DFT results

With GGA-PBEsol, we obtain for the (010) surface of KAuCdS2 (space group P2/c) (16.0 Å film) a CBM depth below vacuum of 2.9 eV.
With r²SCAN+D3(BJ)-ATM, we obtain for the (100) surface plane of orthorhombic copper(II) tantalate (CuTa2O6) (space group Imm2) (8.5 Å thick film) a CBM depth below vacuum of 6.1 eV.
Calculations on the (10-10) surface plane of wurtzite indium(III) nitride (space group P6_3mc) (6.1 Å thick film) with r2SCAN meta-GGA yield a CBM depth below vacuum of 4.5 eV. Experiment gives InN (P63mc) an electron affinity of 5.8 eV.
With HSEsol, we obtain for the (010) surface plane of orthorhombic ordered AgCl0.5Br0.5 (space group Fmm2) (17.7 Å thick film) a CBM depth below vacuum of 4.1 eV.